Computed values

Task: estimate the r²SCAN result for MnZnSb [P2₁/m].
Answer: volume 19.0 Å³ per atom

Q: What does r2SCAN+rVV10 give for GaAsO₃ [P2₁]?
A: The net magnetic moment is 0.00 μB per atom.

Task: estimate the r²SCAN result for Rb2SiBrF5 [P4/nmm].
Answer: electronic permittivity by r2SCAN 2.07

Q: What does r²SCAN give for rocksalt niobium carbide [Fm3̄m]?
A: The formation energy is -0.64 eV per atom.
Experiment gives NbC (Fm-3m) a formation enthalpy of -139.8 kJ/mol (NaCl type).

Q: What does r²SCAN give for half-Heusler LiCdP [F4̄3m]?
A: The calculated least direct gap is 1.07 eV.
In the lab, it shows a band gap of 1.3 eV (half-Heusler).

Q: What does r2SCAN+rVV10 give for LaNbF₇ [Pmmn]?
A: The formation energy is -3.79 eV per atom.

Task: estimate the PBE result for pyrite-type SiN₂.
Answer: shear modulus 335 GPa and Young's modulus 745 GPa

Task: estimate the r²SCAN result for La₃Mg₂SbO₉ [P3̄c1].
Answer: density 6.39 g/cm³, energy above competing phases 14 meV/atom and cohesive energy 5.98 eV/atom

Task: estimate the PBE result for KLa₂VS₅ [I4/mcm].
Answer: net magnetic moment 0.00 μB per atom

Task: estimate the r²SCAN result for TaCo₂Ni₇ [P4/nmm].
Answer: volume 11.2 Å³ per atom

Q: What does HSE06 give for Hf₂NbO₅N [Cc]?
A: The formation energy is -2.92 eV per atom.

Q: What does r2SCAN+rVV10 give for CsScSe2 [R-3m]?
A: The density is 4.85 g/cm³, the energy above competing phases is -28 meV/atom and the cohesive energy is 4.46 eV/atom.